DFT results

1. Cs2AgGaBr6 (I-42m): HSEsol calculated direct band gap 4.29 eV, ρ 3.77 g/cm3, decomposition energy ΔEd (compound minus competing phases) 51 meV per atom
2. CsLa2Cl5 (I4/mcm): HSE06+D3 calculated energy band gap 0.83 eV
3. BaCdTiS4 (I-4): PBE ρ 3.62 g/cm3, decomposition energy ΔEd (compound minus competing phases) 69 meV per atom, crystal binding energy relative to isolated atoms 4.20 eV per atom
4. Ba7Se2Cl10 (C2/m): PBE volume 36.5 Å^3/atom
5. Tc2FeBe3 (P6_3/mmc): r2SCAN volume 10.3 Å^3/atom
6. TiRh2Al2 (P4/mmm): r2SCAN ρ 7.18 g/cm3, crystal binding energy relative to isolated atoms 5.50 eV per atom, DOS at the Fermi level 0.356 per eV per atom
7. AgLaO2 (P63/mmc): PBE volume 19.7 Å^3/atom
8. Mn2Fe4AlS8 (C2): r2SCAN (remark: the magnetic order is undecided) magnetization M 0.00 μB/atom